Calculated properties

Ca3IrIn3Ge2 [P-62m] was studied in r2SCAN, where its Ir 5d PDOS per atom integrated over occupied states equals 8.3, its EF-referenced center of mass of the occupied Ir 5d partial DOS equals -1.88 eV, its In 5s PDOS per atom integrated over occupied states equals 1.2, its EF-referenced center of mass of the occupied In 5s partial DOS equals -5.73 eV, its In 5p PDOS per atom integrated over occupied states equals 2.3 and its EF-referenced center of mass of the occupied In 5p partial DOS equals -2.98 eV.

Within r2SCAN, NaSn(CO3)(PO4) [P21/m] is found to have a P 3p PDOS per atom integrated over occupied states of 1.0, a band center ε_3p − E_VBM of occupied P states of -5.53 eV, an O 2p PDOS per atom integrated over occupied states of 4.9 and a band center ε_2p − E_VBM of occupied O states of -2.96 eV.

Within r2SCAN, La3Bi13Ti12O48 [P1] is found to have a Bi 6p PDOS per atom integrated over occupied states of 1.3, a band center ε_6p − E_VBM of occupied Bi states of -3.60 eV, a Ti 3d PDOS per atom integrated over occupied states of 2.0, a band center ε_3d − E_VBM of occupied Ti states of -3.16 eV, an O 2p PDOS per atom integrated over occupied states of 4.9 and a band center ε_2p − E_VBM of occupied O states of -2.41 eV.

Within r2SCAN+rVV10, C6H7ClN2O2 [P-1] is found to have a N 2p PDOS per atom integrated over occupied states of 2.9, a band center ε_2p − E_VBM of occupied N states of -7.42 eV, a Cl 3p PDOS per atom integrated over occupied states of 5.7 and a band center ε_3p − E_VBM of occupied Cl states of -0.62 eV.

Within r2SCAN+U, lanthanum cobalt manganite (La2CoMnO6) [C2/m] is found to have a Mn 3d PDOS per atom integrated over occupied states of 4.8, a band center ε_3d − E_VBM of occupied Mn states of -4.37 eV, an O 2p PDOS per atom integrated over occupied states of 4.9 and a band center ε_2p − E_VBM of occupied O states of -3.10 eV.

Sc7Ga2Te2 [Imm2] was studied in r2SCAN, where its Te 5s PDOS per atom integrated over occupied states equals 1.7, its EF-referenced center of mass of the occupied Te 5s partial DOS equals -12.72 eV, its Te 5p PDOS per atom integrated over occupied states equals 4.6 and its EF-referenced center of mass of the occupied Te 5p partial DOS equals -4.45 eV.

KCoZnH6 [P312] was studied in r2SCAN, where its H 1s PDOS per atom integrated over occupied states equals 1.4 and its band center ε_1s − E_VBM of occupied H states equals -3.44 eV.

Within r2SCAN, LaOs2B2 [Fddd] is found to have a B 2p PDOS per atom integrated over occupied states of 2.5 and an EF-referenced center of mass of the occupied B 2p partial DOS of -3.54 eV.